Simulation summary

1. anatase TiO2 with 1 Nd for Ti and 1 F for O in 16 formula units, lowest arrangement found, stress-free, space group P1, the ideal anatase cell's axes a ≤ b, single domain at 0 K and fixed strain: DFT (PBEsol) (remark: the same calculation in r2SCAN+rVV10 missed its lab check; the cell is polar, so this may be a frozen ferroelectric's response) large-signal permittivity along b over ±1 MV/cm 65.5, b-axis induced polarization at E = 1 MV/cm (stiffer bias polarity) 5.61 μC/cm², energy storage density at 1 MV/cm along b, in the stiffer direction 2.75 J/cm³, induced dipole moment per unit volume at 1 MV/cm along the dielectrically softer sense of b 5.81 μC/cm², b-axis energy storage density (ESD) at 1 MV/cm in the softer sense 2.90 J/cm³
2. perovskite cell of 8 PbTiO3 units with 4 of its titanium atoms replaced by zirconium, SQS (one configuration), zero-stress relaxation, monoclinic Cc, pseudocubic a ≤ b ≤ c, single domain at 0 K, constant strain (clamped): r²SCAN+rVV10 with PBEsol's Born charges and ε∞ (remark: this method missed its lab check; seems to include a switch that may be irreversible; the cell is polar, so this may be a frozen ferroelectric's response) differential permittivity along a averaged over fields from −1 to +1 MV/cm 351, a-axis polarisation induced by a field of 1 MV/cm in the less polarisable sense 12.43 μC/cm², stored energy density at 1 MV/cm along a (stiffer field polarity) 5.57 J/cm³, ΔPa at E = 1 MV/cm (softer polarity) 49.61 μC/cm², energy storage density (ESD) at 1 MV/cm in the softer of the ±a directions 14.81 J/cm³
3. Zn-doped rock-salt CaO (2 Zn replacing Ca in 16 formula units), one quasi-random cell, stress-free, space group Fmmm, pseudocubic axes a ≤ b ≤ c, single domain at 0 K and fixed strain: DFT-LDA (remark: not checked against measurements; functionals disagree on whether it's polar) εr along c between E = −1 and +1 MV/cm 33.5, change in c-axis polarization from 0 to 1 MV/cm 2.87 μC/cm², energy stored per unit volume in a 1 MV/cm field parallel to c 1.40 J/cm³
4. rutile-structured TiO2 with Ti-site co-substitution of 1 Y and 1 Sb per 16-f.u. supercell, energetically preferred among the configurations studied, no residual stress, space group No. 8 (Cm), a ≤ b (ideal rutile host axes), monodomain at 0 K with strain held fixed: DFT (PBEsol) (remark: the same calculation in r2SCAN+rVV10 missed its lab check; the rutile cell can't hold a distortion that may lower it; functionals disagree on how polar it is; the cell is polar, so this may be a frozen ferroelectric's response; undoped rutile TiO2 comes out much too soft) large-signal permittivity along b over ±1 MV/cm 232, b-axis induced polarization at E = 1 MV/cm (stiffer bias polarity) 19.27 μC/cm², energy storage density at 1 MV/cm along b, in the stiffer direction 8.69 J/cm³, induced dipole moment per unit volume at 1 MV/cm along the dielectrically softer sense of b 21.72 μC/cm², b-axis energy storage density (ESD) at 1 MV/cm in the softer sense 9.07 J/cm³
5. PbTiO3 (perovskite), P1 film in (110) orientation, epitaxial strain η = +2%, pseudocubic axes chosen so that a ≤ b, one domain, lattice vectors held fixed, T = 0 K: r²SCAN+rVV10 with PBEsol's Born charges and ε∞ (remark: this method missed its lab check; the cell is polar, so this may be a frozen ferroelectric's response) effective dielectric constant perpendicular to the film plane over a ±1 MV/cm field range 73.5, field-induced polarization perpendicular to the film at 1 MV/cm, for the stiffer field polarity 6.03 μC/cm², stored energy density at an out-of-plane field of 1 MV/cm in the stiffer direction 2.91 J/cm³
6. TiO2/GeO2 superlattice (rutile phase, (101) stacking), 3 cation layers alternating with 1, unstressed P21/c phase, parent rutile axes, single-domain state at 0 K, strain held fixed: DFT-LDA (remark: the same calculation in r2SCAN+rVV10 missed its lab check; undoped rutile TiO2 comes out much too soft) finite-field dielectric constant along the stacking direction between ±1 MV/cm 51.0, polarization change ΔP⊥ under 1 MV/cm applied normal to the layers 4.43 μC/cm², out-of-plane ESD at 1 MV/cm 2.21 J/cm³